Computed values

Calculations on a P atom (bonded to 3 H, and to Ir of the surface) of intact adsorbed PH3 on uncovered (111) face of iridium (coverage = 0.98/nm2) with RPBE ΔSCF on r2SCAN+rVV10 geometries (remark: not checked against measurements; at best metastable, as a reacted form is lower) yield a XPS chemical shift of P 2p3/2 vs. P bonded to 3 H in PH3(g) (adsorbate-free surface work function added) of -0.85 eV.